| compound | space group | system | theory | remark | result | expt. |
|---|---|---|---|---|---|---|
| S3Se4Sn4Te | P3m1, #156 | As dopant on a S site (As_S) (site 2 of 3), x_As = 16.7% | r2SCAN+D3(BJ) | - | mean density of states in a window of roughly ±0.4 eV centred on EF 0.213 states/eV per atom | - |
| inverse spinel Cd2O4Sn | Imma, #74 | neutral Cd self-interstitial (Cd_i), 28-atom host supercell, chemical potentials taken from the elemental phases | MACE-MPA-0 (machine-learned potential) | - | E_form 1.72 eV | - |
| AgPS3 | C2/m, #12 | (110) surface, slab thickness = 17.0 Å | vdW-DF-cx | - | ionisation energy 5.56 eV | - |
| HfPbGeSiO8 | P-1 | - | r²SCAN | - | cell volume per atom 10.8 Å^3/atom | - |
| Si5Sn | P31m, #157 | neutral Si on the Sn site (Si_Sn), supercell of 36 atoms, under silicon-rich conditions | LDA | doubtful: it includes the strain energy of another functional's geometry | E_form 0.47 eV | - |
| B1 PbS | - | (001) surface, slab thickness = 17.7 Å | GGA-PBEsol | - | specific surface energy 0.23 J m-2 | - |
| PbSSeSn | R3m, #160 | (11-20) surface, slab thickness = 6.4 Å | GGA-PBE | - | specific surface energy 0.35 J m-2 | - |
| NbSe3TeW | P3m1, #156 | - | rVV10 | - | a-axis lattice constant 3.478 Å; lattice parameter c 13.40 Å | - |
| GePt2 | P31m, #157 | Ga dopant on a Ge site (Ga_Ge) (site 2 of 2), substituted fraction x = 1/9 | GGA-PBE | - | a-axis lattice constant 6.803 Å; lattice parameter c 3.558 Å; average distance from the dopant site to its 9 nearest neighbors 2.614 Å; volume change per atom -0.050 % | - |
| PbSi2 | P3m1 | (11-20) surface, 4.2 Å film | rev-vdW-DF2 | - | electron affinity 4.46 eV | - |
| O4TaTi | Cmmm, #65 | (010) surface, slab thickness = 6.8 Å | GGA-PBE | - | net magnetic moment μ 0.16 Bohr magnetons per atom | - |
| ordered Mg0.5Zn0.5O | R-3m, #166 | In dopant on a Zn site (In_Zn), substituted fraction x = 1/7 | PW91 | - | calculated widest gap in the density of states around EF 2.041 eV; calculated HOMO-LUMO gap 0.000 eV | Mg0.5Zn0.5O (alloy): band gap 4.5 eV (film, metastable solid solution) |
| CSi2Sn | Cm, #8 | - | GGA-PBE | - | mean density of states in a window of roughly ±0.4 eV centred on EF 0.229 states/eV per atom | - |
| AsGa6Sb5 | P3m1, #156 | - | LDA | - | calculated HOMO-LUMO gap 0.000 eV | - |
| CrN5Ti2Zr2 | Immm, #71 | (010) surface, slab thickness = 4.4 Å | GGA-PBEsol | - | net magnetic moment μ 0.24 Bohr magnetons per atom | - |
| Al3Hf | Fmmm, #69 | - | SCAN | - | calculated band gap 0.00 eV | Al3Hf (I4/mmm): band gap 0 eV (metallic, no gap) |